Computed values

Pt2Ru3 (space group C2/m); r2SCAN; imaginary part of the interband dielectric function at 3 eV 20; imaginary part of the interband dielectric function at 5 eV 5.1
Fe2SrAsN (space group Cmcm); r2SCAN+SOC; magnetocrystalline anisotropy K 2.27 MJ/m³; magnetocrystalline anisotropy energy 0.55 meV per magnetic atom